Calculated properties

| Crystal | Symmetry | Functional | Result |
|---|---|---|---|
| monoclinic cesium barium yttrium chloride (CsBa2YCl8) | No. 10 | r²SCAN+rVV10 | average Cs Bader charge 0.86 e; average Ba Bader charge 1.64 e; average Y Bader charge 2.21 e; average Cl Bader charge -0.79 e |
| Sc8C3Se2 | C2/m | r2SCAN meta-GGA | average Sc Bader charge 1.40 e; average C Bader charge -2.45 e; average Se Bader charge -1.62 e |
| Ba2Ca5 | R-3m | r2SCAN meta-GGA | average Ba Bader charge 0.54 e; average Ca Bader charge -0.20 e |
| monoclinic titanium tantalum carbide (Ti3Ta2C4) | No. 12 | r2SCAN meta-GGA | average Ti Bader charge 1.69 e; average Ta Bader charge 1.37 e; average C Bader charge -1.95 e |
| monoclinic C16H12K2O6 | No. 14 | r²SCAN+rVV10 | average K Bader charge 0.88 e; average H Bader charge 0.05 e; average C Bader charge 0.32 e; average O Bader charge -1.26 e |
| Ni2CoPdTe6 | R3 | r2SCAN meta-GGA | average Ni Bader charge 0.13 e; average Co Bader charge 0.18 e; average Pd Bader charge -0.14 e; average Te Bader charge -0.05 e |
| Ir2CrGe | I4/mmm | r2SCAN meta-GGA | average Ir Bader charge -0.78 e; average Cr Bader charge 1.08 e; average Ge Bader charge 0.49 e |
| tetragonal SrAu2 intermetallic | No. 141 | r2SCAN meta-GGA | average Sr Bader charge 1.48 e; average Au Bader charge -0.74 e |
| monoclinic calcium protactinium zirconium nitride (Ca3Pa2ZrN6) | No. 12 | r2SCAN meta-GGA | average Ca Bader charge 1.40 e; average Pa Bader charge 2.34 e; average Zr Bader charge 2.12 e; average N Bader charge -1.83 e |
| MgRhSi | Pnma | r2SCAN meta-GGA | average Mg Bader charge 1.63 e; average Rh Bader charge -1.62 e; average Si Bader charge -0.01 e |
| tetragonal lanthanum nickel gold silicide (La2Ni3AuSi4) | No. 115 | r2SCAN meta-GGA | average La Bader charge 1.53 e; average Ni Bader charge -0.58 e; average Au Bader charge -1.16 e; average Si Bader charge -0.04 e |
| tetragonal Sc2RuAl intermetallic | No. 123 | r2SCAN meta-GGA | average Sc Bader charge 1.45 e; average Ru Bader charge -1.92 e; average Al Bader charge -0.97 e |